HSE06 hybrid DFT gives an O vacancy with added NH near the interface of amorphous Al2O3 on amorphous SiO2 (0.6 Å into the amorphous Al2O3 from interface 1) (remark: one site in one model; this method missed its lab check) an ε(+1/0) − E_VBM, a-Al2O3 of 1.21 eV.